Computed values

Calculations on Zn(O2)Cl2 in #2 with r2SCAN+rVV10 yield a CBM effective mass of 14.00 m0. Calculations on Pb2(PO4)I in #14 with DFT-r2SCAN yield a CBM effective mass of 0.56 m0. With r2SCAN+U, we obtain for SrLaMnNbO6 in Pc a CBM effective mass of 4.40 m0. With r2SCAN+rVV10, we obtain for lüneburgite (Mg3[BPO4(OH)3]2·6H2O) a CBM effective mass of 0.53 m0. Calculations on Ca(SH)Br in #186 with r2SCAN+rVV10 yield a CBM effective mass of 0.88 m0. With DFT-r2SCAN, we obtain for Tl2InPu3O12 (thallium indium plutonium oxide) in #5 a CBM effective mass of 2.90 m0. With DFT-r2SCAN, we obtain for hilgardite-1A (Ca2B5O9Cl·H2O) a CBM effective mass of 0.60 m0. With r2SCAN+rVV10, we obtain for CaTc2O8 (calcium technetium oxide) in #164 a CBM effective mass of 2.10 m0. With DFT-r2SCAN, we obtain for TlCdF3 (thallium cadmium fluoride) in #161 a CBM effective mass of 0.64 m0. Calculations on NaMnGe2Cl8 in #2 with r2SCAN+U+rVV10 yield a CBM effective mass of 20.00 m0. Calculations on Hg2Sb2O7 in #227 with DFT-r2SCAN yield a CBM effective mass of 0.18 m0. Calculations on Li3SmY2Se6 (lithium samarium yttrium selenide) in #12 with DFT-r2SCAN yield a CBM effective mass of 0.46 m0. Calculations on MnZrNbO6 in P42nm with r2SCAN+U yield a CBM effective mass of 29.00 m0. Calculations on La3FeWO6S3 in #176 with DFT-r2SCAN yield a CBM effective mass of 5.70 m0. Calculations on Ra2SrSe3 (radium strontium selenide) in #164 with r2SCAN+rVV10 yield a CBM effective mass of 0.43 m0. Calculations on Ba3Sr5Ti8O24 (barium strontium titanium oxide) in #123 with DFT-r2SCAN yield a CBM effective mass of 0.71 m0. Calculations on TlFeVSe3 in P21/m with DFT-r2SCAN yield a CBM effective mass of 6.70 m0. With r2SCAN+rVV10, we obtain for Rb5SrNbP4 in Cc a CBM effective mass of 3.30 m0. With DFT-r2SCAN, we obtain for Cd2(SeO4)(OH)2 in #15 a CBM effective mass of 0.38 m0. Calculations on K2TiF6 in P63mc with DFT-r2SCAN yield a CBM effective mass of 50.00 m0. With r2SCAN+rVV10, we obtain for C15H14INO in P21 a CBM effective mass of 6.70 m0. Calculations on Na3In(PO4)2 in #12 with DFT-r2SCAN yield a CBM effective mass of 0.54 m0. With r2SCAN+rVV10, we obtain for BaAcPSe in #160 a CBM effective mass of 0.38 m0. Calculations on LaPS4 in #14 with r2SCAN+rVV10 yield a CBM effective mass of 1.20 m0. With DFT-r2SCAN, we obtain for NaScSiO4 in #62 a CBM effective mass of 1.80 m0. Calculations on RbSbSeO6 in #149 with DFT-r2SCAN yield a CBM effective mass of 0.60 m0. With DFT-r2SCAN, we obtain for NaTl3F6 in Fm-3m a CBM effective mass of 1.20 m0. With DFT-r2SCAN, we obtain for Ba4Sn3O10 in I4/mmm a CBM effective mass of 0.36 m0. Calculations on Ba8Sb4H2O in #139 with r2SCAN+rVV10 yield a CBM effective mass of 0.28 m0. Calculations on Ge2O3F2 in #2 with DFT-r2SCAN yield a CBM effective mass of 0.36 m0. With r2SCAN+rVV10, we obtain for C10H12F6O6 in #14 a CBM effective mass of 5.30 m0. Calculations on LaOI in P4/nmm with r2SCAN+rVV10 yield a CBM effective mass of 0.92 m0.